When Si4O5N2/Si(001) interface with a nearby oxygen vacancy (4.7 Å into the amorphous Si4O5N2 from interface 1, total charge +1, reaction: among the atoms of Si-H-Si, a step that breaks Si-H and forms N-H) is calculated with HISS (remark: one path at one site in one model; a more direct path may be much lower; the products have a lower arrangement; not checked against measurements), the Ea,rev is 1.21 eV.
We ran RPBE on rescaled r2SCAN geometries on a freestanding 1.04 nm thick membrane with (100) surface orientation, made of cubic RhAl (rhodium aluminide) (space group No. 221) (7-atomic-layer slab with two Al-terminated surfaces) (remark: not checked against measurements; the relaxation wasn't fully converged) and found that its energy per atom relative to the bulk crystal at 0 K (excess atoms referenced to Al metal) is 0.242 eV atom⁻¹ and its surface energy per nominal area at 0 K (excess atoms referenced to Al metal) is 1.49 J m⁻².
We ran ωB97M-V/SMD//B3LYP-D4 on the intermediate in the aqueous cleavage of the Si-O bond of Si(CH3)2(OH)-OSi(OH)3 (a cluster model of a low-k organosilicate) by acid hydrolysis with H3O⁺ (3 further explicit waters, etchant at 1 mol/L, associative path; at this point: adduct) and found that its Wiberg bond order (WBO) of the silicon–oxygen bond to the leaving group is 0.37, its IAO atomic charge at the Si centre is 1.67 e and its intrinsic atomic orbital (IAO) charge of the departing oxygen is -0.85 e.
We ran LAK + Boltzmann transport with a constant mean free path on orthorhombic NiNbSi (space group No. 62) (r2SCAN cell and atomic positions, with c > a > b) (remark: the same calculation in r2SCAN missed its lab check; a component's sign depends on the scattering that is assumed) and found that its 295 K ordinary Hall coeff. (low field, B along a, − for electrons, + for holes) is 0.103 ×10⁻¹⁰ m³/C, its ordinary Hall coefficient for B ∥ b and ωcτ ≪ 1 at 295 K (RH < 0 for electrons) is -1.87 ×10⁻¹⁰ m³/C, its ordinary weak-field Hall coefficient at 295 K with the field along the c axis (negative for electron-like carriers) is -3.74 ×10⁻¹⁰ m³/C and its ordinary RH at 295 K (low-field limit, directional average, negative if electron-like) is -1.83 ×10⁻¹⁰ m³/C.
We ran r2SCAN on HSE06 geometries on Cu on Hf's site in monoclinic HfO2 (space group P21/c) (charge +1, spin 1, about C1 symmetry, nucleus: O with 1 Cu at 1.80 Å and 2 Hf at 2.08 to 2.20 Å, 2.62 Å from the atom with the most spin) (remark: a lower, rearranged state exists; the ground state is unsure) and found that its e²qQ/h for ¹⁷O is -7.43 MHz and its spin density integrated over the atom's Voronoi cell is 0.055 electrons.
We ran PBE0-D3(BJ) on r2SCAN+rVV10 geometries on one HF molecule in hydrogenated amorphous silicon carbonitride (SiCN:H) with 21% H (modelled as Si46N32C26H28) (at one cell's lowest site, centred 2.22 Å from the nearest atom of the undisturbed glass, closest contact H to N 1.60 Å) (remark: not checked against measurements; the glass is a bond-switching model; for the intact gas, which may also react with the glass) and found that its solution energy (relative to the free gas, negative if bound) is -0.71 eV.
We ran transition-state theory on rev-vdW-DF2//r2SCAN+rVV10 (no better than guessing on published processes) on the initial uptake of MoO2Cl2 after the inhibitor ethanol (100 Pa; a full layer wherever it stays) on bare Mo(110) vs. AlN(0001) with every outermost Al atom capped, NH2:NH3 = 3:1 (precursor pressure of 10 Pa) (remark: this method missed its lab check on sticking probabilities; first steps on ideal surfaces, not a film's selectivity; the limits are for a further step that takes 1 s or no time; this approach missed its lab check on selectivity; uptake on AlN is rough; uptake on Mo(110) is rough) and found that its lower bound on the uptake rate on Mo(110) relative to that on AlN at 250 °C, as log10 is 3.7, its lower bound on the uptake rate on Mo(110) relative to that on AlN at 400 °C, as log10 is 3.4, its lower bound on the uptake rate on Mo(110) relative to that on AlN at 550 °C, as log10 is 3.0, its log10(uptake rate on Mo(110) / uptake rate on AlN) at 250 °C, upper limit is 6.8, its log10(uptake rate on Mo(110) / uptake rate on AlN) at 400 °C, upper limit is 5.8 and its log10(uptake rate on Mo(110) / uptake rate on AlN) at 550 °C, upper limit is 5.0.
We ran RPBE//r2SCAN+rVV10 on the reaction In(acac)3* + 3 H* (on O) → In vacancy holding 3 H + In(acac)3(g) at a top In atom (originally bonded to 5 O) on clean In2O3(111) slab with the bixbyite structure (surface area of 1.78 nm² per cell) (remark: not checked against measurements; a state may be metastable; crowded by its periodic images) and found that its desorption energy of the volatile etch product is -0.73 eV.
We ran rev-vdW-DF2 on the CH3C + O → CH2C + OH reaction with all species adsorbed on Mo(110) (remark: not checked against measurements) and found that its reaction energy for separately adsorbed reactants and products is 0.98 eV.
We ran RPBE ΔSCF on r2SCAN+rVV10 geometries on an O atom (in C2H5O; bonded to C, and to 3 Ta of the surface) of reacted EtOH (split into C2H5O (on Ta) and H (on Ta)) on Ta(110) (clean surface) (areal coverage of 0.81 per square nanometer) (remark: other products may be lower) and found that its O 1s core-level binding energy relative to EF (calibrated against one experimental peak) is 532.32 eV.
When the reaction RuCp2(g) + 10 (CH3)2NNH2(g) → Ru(s) + 10 CH3NCH2(g) + 10 HCN(g) + 15 H2(g) is calculated with r2SCAN+rVV10//rev-vdW-DF2 (remark: this method missed its lab check, putting depositions too far uphill), the E_elec(products) − E_elec(reactants) is 19.89 eV, the reaction free energy ΔG(T = 200 °C, pi = 1 bar for each gas) is -1.55 eV, the reaction free energy ΔG(T = 300 °C, pi = 1 bar for each gas) is -5.09 eV and the reaction free energy ΔG(T = 400 °C, pi = 1 bar for each gas) is -8.67 eV.
We ran HSE06 on r2SCAN geometries on an O atom (bonded to 2 In and 1 Zn; 3.97 Å from the defect) at interstitial H (charge -1; as a hydroxyl; nearest metals Ga at 2.6 Å, Zn at 2.6 Å, Zn at 2.8 Å, In at 2.9 Å and In at 3.1 Å) in amorphous InGaZnO4 (remark: such values missed their lab check; a learned potential made the glass; metals trap two of the electrons, and in HSE06 such forms are almost never as stable as charge +1) and found that its oxygen-17 quadrupolar coupling C_Q is 5.66 MHz.